Within r2SCAN+SOC, MoFe4Au (F-43m) (remark: doubtful) is found to have a maximum absolute site-resolved orbital moment m_orb of 0.026 μ_B. Within PBEsol+SOC, UCo5Si3 (P4/mmm) (+2.25% biaxial strain in the (001) plane, other dimensions held) is found to have a maximum absolute site-resolved orbital moment m_orb of 2.214 μ_B.